First-principles data

HSE06//r²SCAN+rVV10 run on AlN(0001), with three F for every four top Al atoms, after replacing 3.0 N per nm² by 3 F each, 1.00 nm² cell (remark: a rebuilt layer, which a real surface needn't reach; the polar slab has an unscreened field) finished: highest occupied level of the slab's upper half (relative to vacuum) = -9.08 eV, lowest unoccupied level of the slab's upper half (relative to vacuum) = -3.54 eV
LAK on r²SCAN geometries run on amorphous InGaZnO4 of low density (4.75 g/cm³), Zn atom (neighbours O at 1.93, 1.96, 2.08 and 2.14 Å; nearest metal In at 3.08 Å; 1.91 Å from the defect) at an O vacancy (charge +2; the missing O was bonded to 1 In, 1 Ga and 2 Zn; nearest metals Zn at 1.9 Å, Ga at 2.2 Å, In at 2.6 Å, Zn at 2.7 Å and Zn at 3.0 Å) (remark: such values missed their lab check; a learned potential made the glass; includes a lasting rearrangement of the glass) finished: quadrupole coupling C_Q of ⁶⁷Zn = -25.6 MHz, field-gradient asymmetry η = 0.42
r2SCAN run on 4H-SiC [P63mc], Re on C's site, 4H polytype, quasi-cubic (k) C site, charge +3, Re relaxed off the site finished: distance from Re to C (the nearest C among the neighbors of Re and of its starting site) = 2.26 Å, stretching force constant between Re and C (the nearest C among the neighbors of Re and of its starting site) = 7.9 eV/Å², distance from Re to Si (the 2 nearest Si among the neighbors of Re and of its starting site) = 2.29 Å, stretching force constant between Re and Si (the 2 nearest Si among the neighbors of Re and of its starting site) = 14.6 eV/Å², distance from Re to Si (the 3rd nearest Si among the neighbors of Re and of its starting site) = 2.33 Å, stretching force constant between Re and Si (the 3rd nearest Si among the neighbors of Re and of its starting site) = 12.9 eV/Å²
r2SCAN run on amorphous oxide of In and Zn in the atomic ratio 1:2, O atom (bonded to 3 In and 1 Zn at 1.92 to 2.48 Å), defect-free, melt-quenched sample 5 (remark: such values missed their lab check; a learned potential made the glass) finished: quadrupole coupling C_Q of ¹⁷O = -1.96 MHz, field-gradient asymmetry η = 0.55
HSE06 run on tetragonal PbTiO3 [P4mm], interstitial K (remark: a lower state may be missing; the host's gap is unsure; this method missed its lab check) finished: transition level above valence band (+1/0) = 2.75 eV, transition level below conduction band (+1/0) = 0.37 eV
r²SCAN+rVV10//rev-vdW-DF2 run on the reaction Rh(MeCp)(chd)* + O* → Rh(MeCp)* + cyclo[CH(O)CH2CH2CHCHCH]* on Rh(111), chd: 1,3-cyclohexadiene (remark: the same calculation in rev-vdW-DF2 missed its lab check; only an estimate, as no saddle converged; the slab's lower magnetic state isn't used; further bonds break past the saddle) finished: activation barrier from the separately adsorbed reactants = 1.93 eV
RPBE//r²SCAN+rVV10 run on H-covered C(110) diamond, reaction NH2(g) + H* → NH3(g) (abstraction by a radical) at a surface C atom, surface supercell of 1.07 nm² (remark: r2SCAN+rVV10 missed its lab check on barriers) finished: activation barrier (from the adsorbed state) = 0.14 eV, transition-state energy (relative to the separated reactants) = 0.16 eV, reverse barrier (from the adsorbed products) = 0.89 eV, overall barrier (largest rise from any state to a later one, desorption included) = 0.16 eV
r2SCAN run on wurtzite GaN [#186], As-As pair (As_N–As_N), total magnetization (μB): 1 for q = +1, 0 for q = 0 (remark: such barriers missed their lab check, and real ones can be far lower) finished: classical capture barrier from the configuration-coordinate curves (electron capture at charge +1) = 0.37 eV, Marcus capture barrier (electron capture at charge +1) = 0.58 eV, classical capture barrier from the configuration-coordinate curves (hole capture at charge 0) = 0.08 eV, Marcus capture barrier (hole capture at charge 0) = 0.04 eV
ωB97M-V/C-PCM//B3LYP-D4 with no outer waters and a literature proton hydration energy run on solution-phase equilibrium [Pt(C₂HO₄)(H₂O)₃]⁺ ⇄ [Pt(C₂O₄)(H₂O)₂] + H⁺ + H₂O (solvent: water), ligand, in any protonation state: oxalate (remark: the same calculation in ωB97M-V/SMD missed its lab check) finished: pKa at 25 °C = -10.5
r2SCAN run on polar orthorhombic (Pca21) Hf0.25Zr0.75O2 with Mg on 6.25% of the cation sites and compensating vacancies on 3.12% of the O sites, stress-free, one quasi-random Zr23Hf7Mg2O62 cell (remark: not checked against measurements) finished: Hill bulk modulus = 201 GPa, Hill shear modulus = 94 GPa
r²SCAN+rVV10 with HSE06 band edges + a polaron self-interaction correction run on ordered Mg₀.₅Zn₀.₅Se [#115], Bi substitutional on Zn, alloy with an ordered atomic arrangement (remark: such peaks were too low in GaN) finished: emission peak if radiative (hole capture at charge 0) = 1.14 eV
transition-state theory on HSE06//r²SCAN+rVV10 with r²SCAN+rVV10's prefactor run on single Cl atom adsorbed on clean InAs(110) (remark: the same calculation in r2SCAN+rVV10 missed its lab check on barriers; the program warned about an electronic state) finished: rate per path of hopping in the easiest direction (25 °C) = 340000 s⁻¹, rate per path of hopping in the easiest direction (100 °C) = 7.3e+06 s⁻¹, rate per path of hopping in the easiest direction (250 °C) = 2.4e+08 s⁻¹, rate per path of hopping in the easiest direction (400 °C) = 1.7e+09 s⁻¹